First-principles data

crystal & space group & case & method & remark & result \\
\hline
Ru$_5$Si$_3$ & #193 & neutral Si-on-Ru antisite (14-fold site), periodic cell with 32 atoms & HSE06 hybrid DFT & - & density of states within about 0.4 eV of the Fermi energy 0.348 states/eV per atom \\
B$_3$Ru$_2$ & #194 & Zr at the Ru position, 1 of 16 replaced & BEEF-vdW & - & density of states within about 0.4 eV of the Fermi energy 0.249 states/eV per atom \\
CuIn$_3$Sr & #107 & Ba at the Sr position, 1 of 5 replaced & r2SCAN meta-GGA & - & density of states within about 0.4 eV of the Fermi energy 0.381 states/eV per atom \\
Cu$_2$S$_4$V & - & P at the S position in a sheet, 1 of 16 replaced & BEEF-vdW & - & density of states within about 0.4 eV of the Fermi energy 0.369 states/eV per atom \\
Pt$_2$Si$_3$ & #194 & Ga at the Si position (6-fold site), 1 of 24 replaced & r2SCAN meta-GGA & - & density of states within about 0.4 eV of the Fermi energy 0.263 states/eV per atom \\
AuFe$_2$Rh & #123 & - & vdW-DF2 & - & density of states within about 0.4 eV of the Fermi energy 0.913 states/eV per atom; spin polarization near the Fermi level -35.15 %; maximum site-projected spin moment 2.792 μ_B \\
AuCa$_2$CuP$_2$ & #187 & - & DFT-LDA & doubtful: the average over energy may be far from the value at the Fermi level itself, and can even change the other way & density of states within about 0.4 eV of the Fermi energy 0.239 states/eV per atom \\
FeGa$_2$Pt$_9$ & #123 & neutral Ga-on-Pt antisite (site 3 of 4), periodic cell with 48 atoms & r²SCAN+rVV10 & not the ground state & density of states within about 0.4 eV of the Fermi energy 0.543 states/eV per atom; spin polarization near the Fermi level 1.71 %; net spin magnetisation per cell 20.35 μ_B; maximum site-projected spin moment 3.656 μ_B \\
C$_2$N$_3$Nb$_4$W & #156 & O at the C position (site 1 of 2), 1 of 8 replaced & r²SCAN+rVV10 & - & density of states within about 0.4 eV of the Fermi energy 0.254 states/eV per atom \\
Fe2TeSeS2 & Pm & - & r²SCAN+rVV10 & - & density of states within about 0.4 eV of the Fermi energy 0.323 states/eV per atom \\
SrAgAlGa5 & P4mm & - & HSE06 hybrid DFT & - & density of states within about 0.4 eV of the Fermi energy 0.240 states/eV per atom \\
Mo$_2$TaTi & #99 & - & HISS & - & density of states within about 0.4 eV of the Fermi energy 0.790 states/eV per atom \\
phi-AgIn2 & I4/mcm & Pd substituting for In, 1 in 16 & N12 & - & density of states within about 0.4 eV of the Fermi energy 0.391 states/eV per atom \\
CaLa2In & P4/mmm & - & TASK & - & density of states within about 0.4 eV of the Fermi energy 0.763 states/eV per atom \\
LaPt4Ga6 & P-6m2 & - & GGA-PBEsol & - & density of states within about 0.4 eV of the Fermi energy 0.383 states/eV per atom \\
Rh2In9 & P21/c & Pt substituting for Rh, 1 in 8 & HSE06 hybrid DFT & - & density of states within about 0.4 eV of the Fermi energy 0.275 states/eV per atom \\
Heusler Cu$_2$InTi & - & - & GGA-PBEsol & - & density of states within about 0.4 eV of the Fermi energy 0.511 states/eV per atom \\
GaSi$_2$Ti$_5$ & #140 & neutral Ga vacancy, periodic cell with 32 atoms & MGGAC & - & density of states within about 0.4 eV of the Fermi energy 1.085 states/eV per atom \\
C$_2$WY & #62 & B at the C position (next to 2 W), 1 of 16 replaced & HSE06 hybrid DFT & - & density of states within about 0.4 eV of the Fermi energy 0.243 states/eV per atom \\
AlCu$_2$Ti & #225 & Cr at the Ti position, 1 of 8 replaced & DFT-LDA & - & density of states within about 0.4 eV of the Fermi energy 0.471 states/eV per atom; spin polarization near the Fermi level 15.75 %; net spin magnetisation per cell 3.342 μ_B; maximum site-projected spin moment 3.200 μ_B \\
Pt2SSe2Te & Pm & - & rVV10 & - & density of states within about 0.4 eV of the Fermi energy 0.303 states/eV per atom \\
MoSi$_6$Zr$_2$ & #21 & neutral Zr vacancy, periodic cell with 36 atoms & r2SCAN meta-GGA & - & density of states within about 0.4 eV of the Fermi energy 0.321 states/eV per atom \\
Cu$_2$Pd$_6$Sb$_7$SnSr$_4$ & #44 & pair in the far arrangement & SOGGA & - & density of states within about 0.4 eV of the Fermi energy 0.413 states/eV per atom \\
Cu$_4$RhTi & #216 & - & optB88-vdW & - & density of states within about 0.4 eV of the Fermi energy 0.632 states/eV per atom \\
Al$_2$LaPd$_5$ & #139 & - & HSE06 hybrid DFT & - & density of states within about 0.4 eV of the Fermi energy 0.240 states/eV per atom \\
Ga$_3$RhTi$_2$ & #194 & - & HSE06 hybrid DFT & - & density of states within about 0.4 eV of the Fermi energy 0.415 states/eV per atom \\
PtSe$_2$TaTe$_2$ & #164 & - & BEEF-vdW & - & density of states within about 0.4 eV of the Fermi energy 0.400 states/eV per atom \\
Ag$_2$Al$_2$Cu & #69 & - & rVV10 & - & density of states within about 0.4 eV of the Fermi energy 0.356 states/eV per atom \\
Se$_8$TaZr$_3$ & - & 2D sheet & mBEEF & - & density of states within about 0.4 eV of the Fermi energy 0.305 states/eV per atom \\
hexagonal tantalum diboride & - & Br at the B position, 1 of 16 replaced & r²SCAN+SOC & - & density of states within about 0.4 eV of the Fermi energy 0.275 states/eV per atom \\
Cs2AgPbBr3Cl3 & Fmm2 & - & vdW-DF3-opt1 & - & density of states within about 0.4 eV of the Fermi energy 0.167 states/eV per atom \\
Mg9Si5 & P63/m & Cu substituting for Mg (11-fold site), 1 in 18 & HSE06 hybrid DFT & - & density of states within about 0.4 eV of the Fermi energy 0.159 states/eV per atom \\